{"formula": "Pd8W (100)", "sg": "I4/mmm", "case": "8.2 Å thick layer", "xc": "SG4", "remark": "doubtful: it includes the strain energy of another functional's geometry", "surface energy [J/m²]": 2.15}
{"formula": "Sc2S2Se", "sg": "Immm", "case": "(100) surface, 11.1 Å film", "xc": "HSE06", "surface energy [J/m²]": 1.00}
{"formula": "Ni4Zn", "sg": "I4/m", "case": "(110) surface, 11.7 Å film", "xc": "MACE-MPA-0 (machine-learned potential)", "surface energy [J/m²]": 2.74}
{"formula": "W4Mo4Cr", "sg": "Fmmm", "case": "(010) surface, 9.3 Å film", "xc": "r2SCAN", "surface energy [J/m²]": 3.42}
{"formula": "I4SeTl2 (101)", "sg": "I4/mmm", "case": "17.6 Å thick layer", "xc": "PBEsol", "surface energy [J/m²]": 0.07}
{"formula": "EuH2 (001)", "sg": "Pnma", "case": "3.5 Å thick layer", "xc": "HSE06", "remark": "doubtful: it includes the strain energy of another functional's geometry", "surface energy [J/m²]": 0.67}
{"formula": "Sr2Cu2ZnO2S2", "sg": "I4/mmm", "case": "(100) surface, 4.0 Å film", "xc": "LDA", "remark": "doubtful: it includes the strain energy of another functional's geometry", "surface energy [J/m²]": 0.92}
{"formula": "Ag2Ba2CaS4 (010)", "sg": "C2/m", "case": "4.0 Å thick layer", "xc": "MACE-MPA-0 (machine-learned potential)", "surface energy [J/m²]": 0.40}
{"formula": "MgRuAs", "sg": "P-62m", "case": "(10-10) surface, 11.6 Å film", "xc": "HSE06", "remark": "doubtful: it includes the strain energy of another functional's geometry", "surface energy [J/m²]": 1.54}
{"formula": "NTi3 (10-10)", "sg": "R-3c", "case": "7.3 Å thick layer", "xc": "r2SCAN", "surface energy [J/m²]": 2.49}
{"formula": "CdHgMg2Te4 (11-20)", "sg": "P3m1", "case": "4.6 Å thick layer", "xc": "HSE06", "surface energy [J/m²]": 0.20}
{"formula": "PtTa5 (100)", "sg": "C2/m", "case": "4.8 Å thick layer", "xc": "EAM (force field)", "surface energy [J/m²]": 2.51}